monoclinic ZrO2 in P21/c, Hf on Zr's site next to N on O's site, charge 0, spin 1/2, on the O site with 3 Zr at a mean 2.09 Å, about C1 symmetry, nucleus: Zr with 6 O at 2.07 to 2.28 Å and 1 N at 2.12 Å, 2.12 Å from the atom with the most spin by HSE06 (remark: this charge is never the stable one; the isotropic part is numerically unsure by about 3 MHz; the isotropic part lacks core polarization) => principal ⁹¹Zr hyperfine value (smallest in size) 10.1 MHz, principal ⁹¹Zr hyperfine value (middle in size) 15.3 MHz, principal ⁹¹Zr hyperfine value (largest in size) 16.1 MHz
ordered Hf0.5Zr0.5O2 in Pc, No. 7, Fe replacing Hf (Fe_{Hf}), polar orthorhombic phase, Hf and Zr in alternate (001) planes, charge +1, spin 5/2, about C1 symmetry, nucleus: Zr with 7 O at 2.03 to 2.25 Å, 3.31 Å from the atom with the most spin by HSE06 (remark: hardly checked against measurements for such a metal; a lower, rearranged state exists; the isotropic part is numerically unsure by about 3 MHz; the isotropic part lacks core polarization) => principal ⁹¹Zr hyperfine value (smallest in size) -1.72 MHz, principal ⁹¹Zr hyperfine value (middle in size) -1.75 MHz, principal ⁹¹Zr hyperfine value (largest in size) -2.77 MHz